Simulation summary

[r²SCAN+rVV10] BaSrLa2Se4 [P2/m, #10]: Ba 5p electron count per atom (filled states) = 6.0, occupied Ba 5p band centre relative to E_F = -14.20 eV, La 5d electron count per atom (filled states) = 2.1, La 4f electron count per atom (filled states) = 0.2, occupied La 4f band centre relative to E_F = -2.80 eV, Se 4p electron count per atom (filled states) = 4.9